DFT results

(111) surface of iridium with 25% of its fcc hollows occupied by oxygen in a 2×2 superstructure, surface Ir atom (bonded to 9 Ir, and to N of the adsorbate; 1.1 Å below the adsorbate-free surface's top heavy atom) beside intact adsorbed NMe3, coverage 0.98 per nm²
functional: r²SCAN ΔSCF on r²SCAN+rVV10 geometries
remark: its lab check passed, but had no case like this
Ir 4f7/2 binding energy (referenced to the Fermi level, calibrated to one measured line): 60.39 eV
iridium 4f7/2 core-electron binding energy shift (ΔCEBE) from the same level in the substrate: -0.42 eV
Ir 4f7/2 XPS shift due to initial-state effects, measured from the substrate's own peak: -0.51 eV
final-state (screening) contribution to the Ir 4f7/2 binding energy shift from the substrate line: 0.09 eV

gas-phase dissociative ionization e⁻ + GeH3(NEtMe) → GeH2(NEtMe)⁺ + H + 2 e⁻
functional: CCSD(T)//ωB97X-D3(BJ)
remark: not checked against measurements
0 K thermochemical threshold energy: 9.69 eV

gaseous Al(C2H5)2(EtCp)
functional: PBE0-D3(BJ)
shortest Al-C distance from centre to ligand: 1.983 Å
longest distance from the central Al to a coordinated C: 2.349 Å
intrinsic atomic orbital charge of the central Al atom: 1.10 e
Bader charge of the central Al atom: 2.31 e

the gas-phase dissociative ionization e⁻ + ZnFCl → ZnCl⁺ + F + 2 e⁻
functional: PBE0-D3(BJ)//ωB97X-D3(BJ)
remark: not checked against measurements
0 K thermochemical threshold energy: 13.96 eV

monoclinic HfO2 (P2_1/c), hydrogen–vacancy complex (H_i–V_O), charge -1, on the O site with 4 Hf at 2.14 to 2.25 Å
functional: r2SCAN
atoms-in-molecules (AIM) charge of one hafnium atom 4.3 Å from the defect's center: 2.64 e

Mo native oxide, modeled as a-MoO3 with 4.1 OH/nm², reaction O-H* + Ru(dmbd)(CO)3 → O-Ru(CO)3(dmbd·H)* (Ru(dmbd)(CO)3 = tricarbonyl(2,3-dimethylbutadiene)ruthenium), 1.46 nm² cell
functional: optB88-vdW//r²SCAN+rVV10
remark: not checked against measurements; a structure isn't fully relaxed; one patch of a glass that a learned potential made
ΔE_rxn (separated reactants → adsorbed products, surface annealed): -1.29 eV

Si–N bond cleavage in Si(NH2)3-N(SiH3)2 (a silicon nitride cluster model) by HF2⁻ with NH4⁺ in aqueous solution, 3 further explicit waters, etchant at 1 mol/L, its parts already together, associative path
functional: ωB97M-V/SMD//B3LYP-D4
remark: this method missed its lab check
electronic energy of the pre-reaction complex with respect to the separated reactants: -57.0 kJ mol⁻¹
electronic energy change from the separated reactants to the first transition state (forming the Si-F bond): -43.7 kJ mol⁻¹
ΔEel (separated reactants → INT1 adduct): -102.2 kJ mol⁻¹
electronic energy of the transition state involving 2 hydrogen transfers (TS2) referenced to the infinitely separated reactants: -58.7 kJ mol⁻¹
electronic energy ΔE of intermediate 2 (adduct) referenced to the free reactants: -93.1 kJ mol⁻¹
relative electronic energy of TS3 (Si–F bond forming, separated reactants = 0): -75.6 kJ mol⁻¹

o-HfO2(100) on a-SiO2, Hf atom (bonded to 7 O at 2.02 to 2.34 Å; 4.0 Å into the orthorhombic HfO2 from the interface) in a stack
functional: r²SCAN ΔSCF on HSE06 geometries
remark: atoms' shifts narrowly missed their lab check; one small model of the interface; the frozen core made Hf's shifts 21% too large in test molecules
Hf 4f binding energy shift with respect to the average peak position within the orthorhombic HfO2: -0.07 eV